## Hf2In4Ga (space group No. 127), (100) slab, 15.0 Å thick layer
r2SCAN results
average nearest-neighbor distance: 2.905 Å
geometric slab thickness excluding atomic radii: 14.31 Å
minimum atomic pair distance r_min: 2.793 Å

## FePd5, (010) film, about 11 Å thick
PBEsol results
unit-cell edge length a: 3.829 Å
length of lattice vector b: 3.883 Å
average nearest-neighbor distance: 2.652 Å
thickness excluding van der Waals radii: 9.393 Å